We ran r2SCAN on the Br_Te defect in zinc telluride (P6422) (substitution level 1/12) and found that its lattice constant a is 4.274 angstrom, its unit-cell edge length c is 9.883 angstrom, its mean distance between the dopant and its 4 nearest neighbours is 2.874 angstrom and its lattice volume change on a per-atom basis is 0.474 %.

When rock-salt lead telluride (Fm-3m) is calculated with PBEsol, the calculated largest Eg near the Fermi energy is 0.593 eV and the calculated highest occupied to lowest unoccupied eigenvalue gap is 0.593 eV. Measurements on PbTe (Fm-3m) find a band gap of 0.3 eV (298 K).

When Ag2Ga2SeTe3 (C2) is calculated with r2SCAN, the K0 is 49 GPa.

We ran r²SCAN+rVV10 on Fe substituting for Mn in NaMnCl3 (R-3) (1 in 6) and found that its net magnetic moment of the simulation cell (spin only) is 29 Bohr magnetons and its largest local magnetic moment (spin contribution) is 4.516 Bohr magnetons.

When a neutral Br-on-Cl antisite in Cs3ClBr2 (P-3m1) (24-atom cell, from the pure elements) is calculated with MACE-MPA-0+D3(BJ) (machine-learned potential), the formation enthalpy is 0.28 eV.

We ran GAM on a neutral Sb interstitial in CaScSb (P4/nmm) (24-atom cell) and found that its DOS within ~0.4 eV of EF is 0.887 states/eV per atom.

We ran r2SCAN on Zn7S4Te3 (R3m) and found that its lattice constant a is 4.039 angstrom and its unit-cell edge length c is 69.18 angstrom.

We ran MACE-MPA-0 (machine-learned potential) on Na2PdZnO4 (P2/m) and found that its V/N is 11.4 Å³/atom.

We ran r2SCAN on the Ni_Co defect (site 2 of 3) in Co5Al4Ge (P4/mmm) (substitution level 1/20) (remark: doubtful) and found that its DOS within ~0.4 eV of EF is 0.325 states/eV per atom, its near-EF spin polarization is 37.96 %, its net magnetic moment of the simulation cell (spin only) is 7.765 Bohr magnetons and its largest local magnetic moment (spin contribution) is 0.801 Bohr magnetons.

We ran HSE06 on Sc2TaV5Ru8 (I4/mmm) and found that its calculated E_gap is 0.00 eV.

We ran mBEEF on the (001) surface plane of rubidium tetrabromoaurate (P21/c) (slab thickness = 13.1 Å) (remark: doubtful: it includes the strain energy of another functional's geometry) and found that its surface formation energy is 0.10 J/m².

When a neutral O vacancy (5-fold site) in Ba2CuWO6 (I4/mmm) (30-atom cell) is calculated with PBEsol, the DOS within ~0.4 eV of EF is 0.197 states/eV per atom, the net magnetic moment of the simulation cell (spin only) is 0.019 Bohr magnetons and the largest local magnetic moment (spin contribution) is 0.347 Bohr magnetons.